Simulation summary

## SrMg6Ga2 (space group #123)
DFT-r2SCAN results
theoretical density: 2.93 g cm⁻³
signed distance to the hull of all other phases (positive above): 3 meV atom⁻¹
atomization energy per atom: 2.18 eV/atom
N(EF): 0.35 per eV per atom

## Cs2Ag2TiTe4 (space group #21)
r2SCAN+rVV10 results
theoretical density: 5.46 g cm⁻³
signed distance to the hull of all other phases (positive above): -51 meV atom⁻¹
atomization energy per atom: 3.40 eV/atom

## stannite CuZn2InS4
DFT-r2SCAN results
theoretical density: 4.46 g cm⁻³
signed distance to the hull of all other phases (positive above): 5 meV atom⁻¹
atomization energy per atom: 3.43 eV/atom

## MgInF5 (space group #15)
DFT-r2SCAN results
theoretical density: 4.25 g cm⁻³
signed distance to the hull of all other phases (positive above): 21 meV atom⁻¹
atomization energy per atom: 4.44 eV/atom

## La4SnO8 (space group #12)
r2SCAN+U+rVV10 results
theoretical density: 6.62 g cm⁻³
signed distance to the hull of all other phases (positive above): 192 meV atom⁻¹

## K7AgCa8Bi8Cl48 (space group #147)
HSEsol results
theoretical density: 3.02 g cm⁻³
signed distance to the hull of all other phases (positive above): 6 meV atom⁻¹

## CsTmCdTe3 (space group #63)
r2SCAN+rVV10 results
theoretical density: 6.08 g cm⁻³
signed distance to the hull of all other phases (positive above): -17 meV atom⁻¹
experiment: density = 6.036 g/cm³ (orthorhombic, X-ray density)

## BaCo2Nb2O8 (space group I41/acd)
r2SCAN+U results
theoretical density: 5.31 g cm⁻³
signed distance to the hull of all other phases (positive above): 72 meV atom⁻¹

## BaCu9Si4 (space group #140)
DFT-r2SCAN results
theoretical density: 7.05 g cm⁻³
signed distance to the hull of all other phases (positive above): -49 meV atom⁻¹
atomization energy per atom: 4.20 eV/atom
N(EF): 0.16 per eV per atom

## Dy2MgSe4 (space group Fd-3m)
DFT-r2SCAN results
theoretical density: 5.65 g cm⁻³
signed distance to the hull of all other phases (positive above): 3 meV atom⁻¹

## Bi16Sc15MoO48 (space group #146)
DFT-r2SCAN results
theoretical density: 7.36 g cm⁻³
signed distance to the hull of all other phases (positive above): 54 meV atom⁻¹
atomization energy per atom: 5.46 eV/atom

## RhSb2 (space group #14)
DFT-r2SCAN results
theoretical density: 8.64 g cm⁻³
signed distance to the hull of all other phases (positive above): -35 meV atom⁻¹
atomization energy per atom: 3.99 eV/atom
experiment: density = 8.89 g/cm³ (X-ray)

## LaNi4B (space group #191)
DFT-r2SCAN results
theoretical density: 8.26 g cm⁻³
signed distance to the hull of all other phases (positive above): -2 meV atom⁻¹
atomization energy per atom: 5.17 eV/atom
N(EF): 0.40 per eV per atom

## Ba2ScInO5 (space group #46)
DFT-r2SCAN results
theoretical density: 5.74 g cm⁻³
signed distance to the hull of all other phases (positive above): 10 meV atom⁻¹
atomization energy per atom: 5.60 eV/atom

## Li2WO4-IV (space group #15)
DFT-r2SCAN results
theoretical density: 6.04 g cm⁻³
signed distance to the hull of all other phases (positive above): 7 meV atom⁻¹
atomization energy per atom: 5.63 eV/atom

## β-ZnMoO4
r2SCAN+U+rVV10 results
theoretical density: 5.79 g cm⁻³
signed distance to the hull of all other phases (positive above): -64 meV atom⁻¹
experiment: ZnMoO4 (P-1): density = 4.34 g/cm³

## MgPa2O6 (space group #71)
DFT-r2SCAN results
theoretical density: 8.72 g cm⁻³
signed distance to the hull of all other phases (positive above): -10 meV atom⁻¹
atomization energy per atom: 7.16 eV/atom

## TiV3F4 (space group #221), non-spin-polarized
DFT-r2SCAN results
theoretical density: 5.06 g cm⁻³
atomization energy per atom: 3.45 eV/atom
N(EF): 1.674 per eV per atom

## ordered MgTe0.75S0.25 (space group #25)
DFT-r2SCAN results
theoretical density: 3.47 g cm⁻³
signed distance to the hull of all other phases (positive above): 39 meV atom⁻¹
atomization energy per atom: 3.25 eV/atom

## NaAlSe2 (space group #122)
DFT-r2SCAN results
theoretical density: 3.30 g cm⁻³
signed distance to the hull of all other phases (positive above): -61 meV atom⁻¹
atomization energy per atom: 3.66 eV/atom

## Mo3Be2B2 (space group #71)
DFT-r2SCAN results
theoretical density: 7.64 g cm⁻³
atomization energy per atom: 5.69 eV/atom
N(EF): 0.324 per eV per atom

## Y2Ni15Cu2 (space group #166)
DFT-r2SCAN results
theoretical density: 8.40 g cm⁻³
signed distance to the hull of all other phases (positive above): 17 meV atom⁻¹
atomization energy per atom: 4.68 eV/atom
N(EF): 1.05 per eV per atom

## Y3Se2 (space group Pnma)
DFT-r2SCAN results
theoretical density: 5.73 g cm⁻³
signed distance to the hull of all other phases (positive above): 89 meV atom⁻¹
atomization energy per atom: 5.01 eV/atom
N(EF): 0.41 per eV per atom

## Cd15Be8NbO24 (space group #1)
DFT-r2SCAN results
theoretical density: 6.32 g cm⁻³
signed distance to the hull of all other phases (positive above): 134 meV atom⁻¹
atomization energy per atom: 4.31 eV/atom
N(EF): 0.08 per eV per atom